3C-SiC, substitutional Mg on the C site, relaxed off-site Mg, interstitial–vacancy-like configuration, defect charge +4, excluding scattering by free electrons and holes by HSE06 (partly with r2SCAN force constants) + T-matrix and Boltzmann transport (remark: the same calculation in r2SCAN missed its lab check on dopants that give free carriers; the defect's scattering is probably a little low; may not be converged in the phonon mesh; from a small supercell, whose images affect the defect strongly) -> κ_lat(300 K) at a defect concentration of 1×10¹⁷ cm⁻³ 536 W/m-K, κ_ph (T = 300 K, n_def = 1 × 10¹⁸ cm⁻³) 502 W/m-K, lattice thermal conductivity at 300 K for a defect concentration of 1 × 10¹⁹ cm⁻³ 377 W/m-K, phonon thermal conductivity at 300 K and a defect density of 1 × 10²⁰ cm⁻³ 182 W/m-K